The (001) surface of Ca2GaN (Cmcm) was studied in r²SCAN, where its workfunction equals 3.0 eV. Within r²SCAN, the (100) surface plane of orthorhombic Li₂BaMg₁₀ (Fmmm) is found to have a workfunction of 3.1 eV. Within r²SCAN, the (130) surface plane of orthorhombic Ti₃GeC (Cmcm) is found to have a workfunction of 4.2 eV. The (130) surface plane of orthorhombic W₂AlB₂ (Cmmm) was studied in r²SCAN, where its workfunction equals 4.9 eV. Within r²SCAN, the (101) surface plane of orthorhombic HoIrSi₂ (Cmcm) is found to have a workfunction of 4.4 eV. Within r²SCAN, the (10-12) surface plane of hexagonal GdHfB₄ (P6/mmm) is found to have a workfunction of 3.5 eV. Within r²SCAN, the (010) surface of PrPt8P2 (C2/m) is found to have a workfunction of 4.7 eV. The (110) surface plane of bct Sn (I4/mmm) was studied in r²SCAN, where its workfunction equals 4.0 eV. As measured, Sn (β, tetragonal, I41/amd) has a work function of 4.38 eV (photoelectric). The (117) surface plane of orthorhombic MnFe₄ (Fmmm) was studied in r²SCAN, where its workfunction equals 4.3 eV. The (211) surface plane of tetragonal LaPd₄Sb₂ (P4₂/mnm) was studied in r²SCAN, where its workfunction equals 4.2 eV. Within r²SCAN, the (211) surface plane of bcc Fe (Im-3m) is found to have a workfunction of 4.0 eV. As measured, Fe (Im-3m) has a work function of 4.5 eV (approximate value). The (140) surface of Nd2Pt8Si (Amm2) was studied in r²SCAN, where its workfunction equals 4.5 eV. The (01-18) surface plane of rhombohedral Zr₅In₂C₃ (R-3m) was studied in r²SCAN, where its workfunction equals 3.2 eV. Within r²SCAN, the (111) surface plane of tetragonal Fe₃Co (P4/mmm) is found to have a workfunction of 4.9 eV. Within PBEsol, the (011) surface of Sc3Cu4Si4 (Immm) is found to have a workfunction of 4.1 eV. The (101) surface plane of tetragonal NaAgGa₆ (P4/mmm) was studied in r²SCAN, where its workfunction equals 3.8 eV. Within r2SCAN+rVV10, the (010) surface plane of orthorhombic MoP₂ (Cmc2₁) is found to have a workfunction of 4.9 eV. Within r²SCAN, the (011) surface of Cu2Se3 (Pmma) is found to have a workfunction of 5.3 eV. Within r²SCAN, the (201) surface plane of tetragonal Zr₃Ge₂ (P4/mbm) is found to have a workfunction of 4.0 eV. Within r²SCAN, the (102) surface plane of tetragonal Li₂SrAg₂ (P4/mmm) is found to have a workfunction of 2.9 eV. The (001) surface of Hf8ON2 (C2/m) was studied in r²SCAN, where its workfunction equals 3.9 eV. Within r²SCAN, the (1-21) surface plane of triclinic Fe₁₃Ge₂ (P-1) is found to have a workfunction of 4.7 eV. Within r²SCAN, the (110) surface plane of orthorhombic Cu₆Zn₂Ge (Cmcm) is found to have a workfunction of 4.4 eV. Within r²SCAN, the (001) surface of MoCoB2 (Pnma) is found to have a workfunction of 4.7 eV.